Crystal & Symmetry & System & Method & Remark & Result \\
\hline
SnTiBa$_{2}$O$_{6}$ & P4/mmm, no. 123 & (001)-plane biaxial strain: -1% & PBE & - & E$_{strained}$ − E$_{unstrained}$ 2.769 meV atom⁻¹; avg. in-plane stress (+ = tension) -3.021 GPa \\
Zn$_{3}$SeTe$_{2}$ & Cmc2$_{1}$, no. 36 & - & SevenNet-l3i5 (machine-learned potential) & - & E$_{form}$ -0.54 eV/atom \\
Ni$_{2}$PtHfSi$_{4}$ & Pm, no. 6 & - & PBE & doubtful: it includes the strain energy of another functional's geometry & E$_{form}$ -0.42 eV/atom \\
NbVO$_{4}$ & I-4m2, no. 119 & biaxially strained by +1% in the (100) plane, cell otherwise fixed & LDA & - & magnetic moment per atom 0.30 μB/atom \\